Simulation summary

When the reaction NH3* → NH2* + H* on Ru(10-15) precovered with 1.8 (Cp) per nm² (1.69 nm² cell) is calculated with r²SCAN+rVV10//rev-vdW-DF2 (remark: the same calculation in rev-vdW-DF2 missed its lab check on clean surfaces' barriers; the clean surface's cell may differ in width), the transition-state destabilization relative to the clean surface, both energies referenced to the gas (positive = less stable) is 0.32 eV.
When the reaction AlH₃(N(CH₃)₃)* → AlH₂(N(CH₃)₃)* + H* on Ir(111) precovered with 6.8 Cl per nm² (1.03 nm² cell) is calculated with r²SCAN+rVV10//rev-vdW-DF2 (remark: the same calculation in rev-vdW-DF2 missed its lab check on clean surfaces' barriers; the saddle has no imaginary mode on a rigid slab; the clean surface's value is doubtful), the transition-state destabilization relative to the clean surface, both energies referenced to the gas (positive = less stable) is -0.08 eV.
When the reaction RhCl(CO)2* + O* → RhCl(CO)* + CO2* on Rh(211) precovered with 7.5 O per nm² (1.07 nm² cell) is calculated with rev-vdW-DF2 (remark: this method missed its lab check on clean surfaces' barriers; the barrier may be too high, as the path starts above the reactants' lowest state; the layer rearranges into a higher form than its reference, and a lower one may exist; the clean surface's value is doubtful; the barrier may be too low, as DFT didn't follow the whole path; it binds differently on the clean surface), the transition-state destabilization relative to the clean surface, both energies referenced to the gas (positive = less stable) is 3.08 eV.